{"compound": "4H-carborundum", "space_group": "No. 186", "system": "Ti-for-Si substitution, 4H, Si(k) site, neutral charge state, defect concentration 1×10²⁰ cm⁻³", "method": "PBEsol (partly with r2SCAN force constants) + T-matrix and Boltzmann transport", "remark": "the same calculation in r2SCAN missed its lab check; from a small supercell, whose images affect the defect strongly", "300 K lattice thermal conductivity k⊥c [W/mK]": 236, "lattice contribution to the thermal conductivity in the c direction at room temperature [W/mK]": 203}